[r2SCAN+rVV10] a single Mn adatom on bare NiSi(010), in the setting Pnma, whose b is the shortest axis (remark: the thin slab distorts; the surface is metastable, as it has a lower form): nearest-neighbour distance to Si at the saddle point for the most facile hop = 2.37 angstrom, perpendicular height at the transition state for the most favourable hop, referenced to the clean surface's highest atom = 1.47 angstrom, Bader partial charge at the lowest-barrier hop's transition state = 0.58 e, abs(ms) of the adatom from Hirshfeld partitioning, saddle point of the lowest-barrier hop = 4.60 μ_B